Computed values

Compound & Symmetry & Case & Functional & Remark & Result & experiment \\
\hline
Co4 In1 Ni5 & P4/mmm, #123 & - & MACE-MPA-0 (machine-learned potential) & - & arithmetic mean of the Voigt and Reuss shear moduli 77.93 GPa; Hill-averaged Young's modulus 204.0 GPa; second-order elastic constant C11 286.6 GPa; second-order elastic constant C12 86.25 GPa; second-order elastic constant C13 156.9 GPa; second-order elastic constant C33 226.9 GPa & - \\
Co1 Nb1 Ni1 & Cmcm, #63 & - & r²SCAN & - & density 9.102 g cm⁻³; average nearest-neighbor distance ⟨dNN⟩ 2.447 Å; unit-cell edge length a 3.868 Å; b lattice parameter 8.293 Å; lattice constant c 4.790 Å; avg. NN distance at the Nb site (15 neighbors) 2.809 Å & - \\
As3 B7 Sb4 & R3, #146 & -3.6% biaxial strain in the (0001) plane & PET-OMat-S (machine-learned potential) & - & atomic volume 15.4 A^3/atom & - \\
Ag1 In1 Te2 & Pmc21, #26 & - & DFT-LDA & - & configurational energy (Pna21 ordering taken as zero) 2.937 meV per atom & - \\
Er1 Ir4 Mg1 & F-43m, #216 & - & HSE12s & - & total magnetic moment per atom 0.40 μB/atom & - \\
Co4 Fe1 Pt1 & Pmm2, #25 & - & DFT-LDA & doubtful & MAE (positive for easy axis) 0.030 meV per atom; Ku 0.436 MJ/m³ & - \\
Al2 Co1 Fe1 Mn2 Rh2 & P-4m2, #115 & - & GGA-PBEsol & - & second-order elastic constant C13 168.1 GPa; second-order elastic constant C33 282.3 GPa; second-order elastic constant C44 142.6 GPa; max. atomic spin moment ms 2.938 μ_B; ν (Hill average) 0.296; aggregate compressional wave velocity VP 6.393 km/s & - \\
Ag1 La2 Li1 O2 Se2 & P-4m2, #115 & - & MACE-MPA-0 (machine-learned potential) & - & B0 70 GPa & - \\
Al1 Fe3 Ge2 & P6/mmm, #191 & - & GGA-PBEsol & - & density of states N(E) averaged over approximately EF ± 0.2 eV 0.557 states/eV per atom; spin polarisation of the electronic states near the Fermi level -57.96 %; max. atomic spin moment ms 1.463 μ_B; Ku 0.960 MJ/m³; orbital magnetic moment μL of the most magnetic species 0.051 μ_B & - \\
Mo3 Nb1 Se6 Te2 & Cm, #8 & - & MS-PBEl & - & density of states N(E) averaged over approximately EF ± 0.4 eV 0.314 states/eV per atom & - \\
AgInSe2 & P42/m & +0.5% uniaxial strain along [100] & r²SCAN & - & computed direct gap Eg,dir 2.897 eV & unstrained AgInSe2 (I-42d): band gap = 1.18 eV \\
Zr2N2O & I4/mmm & +1% biaxial strain in the (100) plane & GW (G₀W₀@HSE06) & - & computed direct gap Eg,dir 3.345 eV & - \\
Fe2CoB2 & P4/mbm & - & SevenNet-0 (machine-learned potential) & doubtful: it relaxed to a cell whose proportions differ from the given one's by over 8%; without LO-TO splitting & highest-frequency Γ mode without LO–TO splitting 766 1/cm & - \\
Zr3Pt2NiGe3 & P3m1 & -1% biaxial strain in the (11-20) plane & HSE & - & computed band gap Eg 1.13 eV & - \\
Nb2 Ru1 & I4/mmm, #139 & - & PET-OMAD-S (machine-learned potential) & - & B0 206 GPa & - \\
Cd6 S1 Se4 Te1 & C2/m, #12 & - & PET-MAD-S 1.6 (machine-learned potential) & - & atomic volume 23.4 A^3/atom & - \\
Bi1 Cs1 In1 Li1 & R3m, #160 & - & PET-OMAD-S (machine-learned potential) & - & enthalpy of formation -0.35 eV per atom & - \\
Br4 Cs3 Rb1 & Im-3m, #229 & - & GGA-PBEsol & - & second-order elastic constant C44 8.17 GPa; ν (Hill average) 0.251; aggregate compressional wave velocity VP 2.540 km/s; speed of sound (shear waves, polycrystal) 1.464 km/s; Debye temperature from elastic constants 144.8 K & - \\
BeZn6Te7 & R3 & - & GGA-PBEsol & - & second-order elastic constant C13 29.10 GPa; second-order elastic constant C33 98.66 GPa; second-order elastic constant C44 23.10 GPa; ν (Hill average) 0.285; aggregate compressional wave velocity VP 3.908 km/s; speed of sound (shear waves, polycrystal) 2.144 km/s & - \\
YAlCl6 & C2 & - & HSE06+D3 & - & computed band gap Eg 5.99 eV & - \\
Mo1 S6 W2 & P-6m2, #187 & - & RPA@r²SCAN & - & enthalpy of formation -0.99 eV per atom & - \\
Co2 Nb1 Pb1 & Fm-3m, #225 & on the lattice of NbCo2Sn & r²SCAN & - & total magnetic moment per atom 0.75 μB/atom & - \\
InBPSb & P3m1 & -2.4% uniaxial strain along [1-100] & GGA-PBEsol & - & energy relative to the unstrained structure 5.079 meV per atom; uniaxial stress σ (positive in tension) -3.059 GPa & - \\
U3O8 & Cmmm & - & MS1 & - & max. atomic spin moment ms 0.816 μ_B & - \\